DFT results

With DFT-PBE, we obtain for AlGaP2 (P3m1) (remark: doubtful: the k-points may have missed a band edge, or a crossing of bands) an average electron effective mass of 0.15 m_e.
Calculations on Si5GeN8 (Pm) with GLLB-SC yield an average electron effective mass of 0.43 m_e.